{"formula": "Sr3Pt4Si2", "sg": "C2/m, monoclinic", "xc": "DFT-r2SCAN", "interband contribution to ε2 at 3 eV": 8.9, "interband contribution to ε2 at 5 eV": 5.7}
{"formula": "Zr3PdPt2Zn2Al", "sg": "Amm2, orthorhombic", "xc": "DFT-r2SCAN", "DOS at the Fermi level [per eV per atom]": 0.53}
{"formula": "MnPt2Se6", "sg": "C2/m", "xc": "DFT-HSE06", "calculated band gap Eg [eV]": 0.40}
{"formula": "Ba3MgRu2O9", "sg": "P-3m1", "xc": "DFT-r2SCAN", "shear modulus [GPa]": 87.1, "E [GPa]": 218, "Poisson ratio": 0.25, "mass per unit volume [g cm⁻³]": 6.63, "bulk modulus [GPa]": 144, "universal elastic anisotropy index": 0.11}
{"formula": "TiNi5Zn2", "sg": "I4/mmm, tetragonal", "xc": "DFT-r2SCAN", "reflectance at 450 nm [%]": 63, "reflectance at 550 nm [%]": 63, "reflectance at 633 nm [%]": 66, "reflectance at 650 nm [%]": 66}
{"formula": "RhTeS", "sg": "P21/c, monoclinic", "xc": "DFT-r2SCAN", "worst-axis ρ0λ [×10⁻¹⁶ Ω m²]": 26.6}
{"formula": "Rb3ScBi2", "sg": "Ibam, orthorhombic", "xc": "DFT-HSE06", "calculated smallest valence-to-conduction band separation at the same k-point [eV]": 0.91, "calculated band gap including spin-orbit coupling [eV]": 0.73, "calculated direct band gap with SOC [eV]": 0.73}
{"formula": "Hf2Zn3In", "sg": "Fmmm, orthorhombic", "xc": "DFT-r2SCAN", "E_f [eV/atom]": -0.25}
{"formula": "Ba5(BO3)3Br", "sg": "C2221", "xc": "DFT-r2SCAN", "average Bader volume of Ba [Å3]": 24.6, "average Bader volume of B [Å3]": 1.8, "average Bader volume of O [Å3]": 16.8, "average Bader volume of Br [Å3]": 35.4}
{"formula": "Rb4BiNp3S8", "sg": "R-3m", "xc": "r2SCAN+rVV10", "hole effective density of states (Nv) at room temperature [cm^-3]": 9.5e+19, "separation of the two highest valence bands in the VBM spin channel [eV]": 0.00, "energy separation between the spin-up and spin-down valence-band maxima [eV]": 2.02}
{"formula": "YPd2Ga", "sg": "Pnma, orthorhombic", "xc": "DFT-r2SCAN", "n(Y 4d) per atom summed over filled states": 1.9, "occupied Y 4d band centre relative to EF [eV]": -2.50, "n(Pd 4d) per atom summed over filled states": 9.3, "occupied Pd 4d band centre relative to EF [eV]": -3.26, "n(Ga 4s) per atom summed over filled states": 1.2, "occupied Ga 4s band centre relative to EF [eV]": -6.95}
{"formula": "Mg3MnTe4", "sg": "Pmn21", "xc": "r2SCAN+rVV10", "closest Mn–Te contact distance [angstrom]": 2.73, "closest Mg–Te contact distance [angstrom]": 2.78}
{"formula": "Ho7Rh3", "sg": "P63mc, hexagonal", "xc": "DFT-r2SCAN", "elastic tensor component C11 [GPa]": 106, "elastic tensor component C12 [GPa]": 57.8, "elastic tensor component C13 [GPa]": 44.1, "elastic tensor component C33 [GPa]": 84.1, "elastic tensor component C44 [GPa]": 19.0}
{"formula": "La2Au4Al3Sn", "sg": "P-4m2, tetragonal", "xc": "DFT-r2SCAN", "average volume per atom [Å³ per atom]": 21.6}
{"formula": "KNaMoF6", "sg": "P-31c", "xc": "r2SCAN+U", "average volume per atom [Å³ per atom]": 17.2}
{"formula": "Hg2(HF2)F3", "sg": "Cmcm", "xc": "DFT-r2SCAN", "electron effective mass along a [m₀]": 0.43, "electron effective mass along [001] [m₀]": 0.43, "electron effective mass along the b axis [m₀]": 0.57}